First-principles data

Crystal; Symmetry; Functional; Remark; Formation energy from the elements [eV per atom]; experimental value
CdLi2GeSe2Te2; Fmm2; DFT (PBEsol); -; -0.58; -
RuCr2; Fd-3m; r2SCAN meta-GGA; -; 0.22; -
Cd5ZnS3Se3; R3; r2SCAN meta-GGA; -; -0.79; -
2H-tungsten(IV) selenide; P6_3/mmc; HSE06+D3(BJ); doubtful: it includes the strain energy of another functional's geometry; -0.61; formation enthalpy -185.5 kJ/mol, or -0.6409 eV/atom (powder, 298.15 K, fluorine combustion calorimetry)
RhTi3; Pm-3m; DFT-LDA; -; -0.28; -
Li4SrAs2; R-3m; DFT-LDA; -; -0.95; -
Ti3WN4; Pmm2; MACE-MPA-0 (machine-learned potential); -; -1.22; -
Ba3Mg3Pd3ZnCd2; Cm; r2SCAN meta-GGA; -; -0.45; -
LaNi4Cu; F-43m; revTPSS; doubtful: it includes the strain energy of another functional's geometry; -0.12; LaNi4Cu (P6/mmm): formation enthalpy -143.1 kJ/mol (298 K)
WZrS2Te2; P3m1; r²SCAN+rVV10; -; -0.81; -
LuLa3Se4F4; Imm2; rev-vdW-DF2; doubtful: it includes the strain energy of another functional's geometry; -2.90; -
In2Ba3P4; C2/c; DFT-LDA; doubtful: it includes the strain energy of another functional's geometry; -0.82; -
NbPt2Ge3; Pm; MS-PBEl; doubtful: it includes the strain energy of another functional's geometry; -0.42; -
OsLaSi3; I4mm; DFT (PBEsol); -; -0.70; -
AlNaSe2; R-3m; MACE-MPA-0 (machine-learned potential); -; -1.01; -
Ti2Sc2O7; C2/m; SevenNet-0+D3(BJ) (machine-learned potential); -; -3.35; -
Co2Mo; Fd-3m; DFT (PBEsol); -; 0.00; -
Cu2Pt3La; P6/mmm; r²SCAN+rVV10; -; -0.73; -
CuLa3N3; P4/mmm; HSE06 hybrid DFT; doubtful: it includes the strain energy of another functional's geometry; -1.15; -
Ti5Sn; Cmmm; GAM; -; -0.19; -
SnHf2S2Se4; P3m1; DFT-LDA; doubtful: it includes the strain energy of another functional's geometry; -1.07; -
W2AlC2; Immm; HSE06 hybrid DFT; -; 0.16; -
MoTa2HfO6; R3; r2SCAN meta-GGA; -; -2.34; -
Ba2ZnIn3; Cm; PBEsol+D3(BJ); doubtful: it includes the strain energy of another functional's geometry; -0.43; -
LaSeCl; Pmmn; SevenNet-l3i5+D3(BJ) (machine-learned potential); doubtful: it relaxed to a cell whose proportions differ from the given one's by over 8%; -2.23; -
TaCs2OI4Br; I4mm; SevenNet-l3i5 (machine-learned potential); -; -1.42; -
CaCsBr2Cl; Cmmm; DFT (PBEsol); -; -2.20; -
BiHg3ClI2; Pm; LDA+SOC; -; -0.38; -
AlIn2P2N; P3m1; r2SCAN meta-GGA; -; -0.17; -
Fe3InAl2; P4/mmm; DFT (PBEsol); -; -0.10; -
Li2CaLa3Co3Cu3; C2; DFT-LDA; doubtful: it includes the strain energy of another functional's geometry; 0.04; -
GaInAs2; P3m1; DFT-LDA; -; -0.25; -